compound, symmetry, case, theory, remark, result, measured
CoNiSi2, "P2_1/m, no. 11", -, DFT-PBEsol, -, formation energy -0.56 eV per atom, -
Ti2Ag, "I4/mmm, no. 139", uniaxial strain ∥ [100]: -0.75%, DFT-HSE06, -, density of states within about 0.2 eV of the Fermi level 0.390 states/eV per atom; mean Fermi velocity 5.169 10⁵ m/s, -
W2Mo, "Cmcm, no. 63", +1.6% equibiaxial strain in (001), DFT-r2SCAN, -, volume 16.1 Å³ per atom, -
Mg3Ni20B6, "Fm-3m, no. 225", -, DFT-PBE, -, lattice constant a 10.55 Å, a = 10.569 Å (C6Cr23 type)
TiMo15, "Pm-3m, no. 221", -, DFT-PBEsol, -, bulk modulus 272 GPa, -
Hg4ZnSe2Te3, "R3m, no. 160", applied [0001]–[1-100] shear of +3%, DFT-PBEsol, -, energy relative to the unstrained cell 1.171 meV/atom; shear stress 0.404 GPa, -
SrTaNO2, "Pmc2_1, no. 26", uniaxial strain ∥ [010]: -1%, DFT-PBEsol, -, onset of strong absorption (10 per μm) 2.596 eV; reflectance at 589 nm 23.96 %; refractive index at 589 nm 2.873; extinction coefficient at 589 nm 0.338; refractive index at 193 nm 1.694; extinction coefficient at 193 nm 1.202, -
Ag2SnSe3, "Cmc2_1, no. 36", -1.5% equibiaxial strain in (001), DFT-HSE06, -, computed smallest direct gap 0.689 eV, -
CaMoSe4, I41/a, -, LC-ωPBE, -, computed smallest direct gap 5.170 eV, -
Cu2CdGeSe2Te2, C2, -1.6% biaxial strain in the (010) plane, DFT-PBEsol, -, computed band gap 0.00 eV, -
Sc6Zn7, "R-3m, no. 166", -, MACE-MPA-0 (machine-learned potential), -, shear modulus (Hill average) 31.30 GPa; Young's modulus (Hill average) 81.01 GPa; elastic constant C11 103.8 GPa; elastic constant C12 42.55 GPa; elastic constant C13 45.62 GPa; elastic constant C33 116.3 GPa, -
KUCuS3, "Cmcm, no. 63", "+1.5% strain along the [001] axis, no transverse cell relaxation", PBEsol+SOC, -, "density of states within about 0.4 eV of the Fermi level 0.848 states/eV per atom; largest spin moment on one atom 1.637 μB; largest orbital moment on one atom, in size 2.283 μB", -
ZnAl2SnO6, R3, R3 order with 77% unlike pairs, DFT-r2SCAN, -, formation energy -2.52 eV per atom, -
C4H12Pb, "Pnma, no. 62", -, rVV10, -, electron effective mass 0.58 electron masses, -
MgIn2SiN4, I-42m, +0.8% biaxial strain in the (001) plane, DFT-r2SCAN, -, "hole mass (harmonic mean over directions) 0.987 m_e; energy relative to the unstrained cell 0.783 meV/atom; mean in-plane stress, positive in tension 1.311 GPa", -
InSe, C2/m, -1.5% biaxial strain in the (100) plane, rVV10, doubtful: it relaxed to a cell whose proportions differ from the given one's by over 8%, electron effective mass 0.21 electron masses, unstrained InSe (phase not stated): electron mass = 0.143 m_e
Cs2VF2I4, I4/mmm, -, DFT-PBEsol, -, volume 38.4 Å³ per atom, -
BaCa2Zn2MgCd, "R3m, no. 160", -, PET-OMAD-S (machine-learned potential), -, lowest optical phonon at the zone centre (negative if imaginary) 49.85 cm⁻¹, -
PuCo2Si2, "Fmmm, no. 69", uniaxial strain ∥ [100]: +0.75%, DFT-r2SCAN, -, magnetic moment 0.02 μB per atom, -
RbCuScF6, "P312, no. 149", using the RbCuAlF6 cell parameters, rev-vdW-DF2, -, spin polarisation near the Fermi level -100 %; largest spin moment on one atom 0.735 μB, -
C4MnNTe5, "C2/c, no. 15", -, r²SCAN+D3(BJ), doubtful, formation energy 0.85 eV per atom, -
RuPtAl2, "Pmmm, no. 47", "33% unlike-species pairs, P4/mmm ordering", DFT-r2SCAN, -, density of states within about 0.4 eV of the Fermi level 0.216 states/eV per atom; energy relative to the P4/mmm order with 67% unlike pairs 29.61 meV/atom, -
C5H5FIN, P21/m, at 4.5 GPa, r²SCAN+D3(BJ), -, electron effective mass 1.07 electron masses, -
Al5B2N5P2, "R3m, no. 160", -, r²SCAN+rVV10, -, volume 10.5 Å³ per atom, -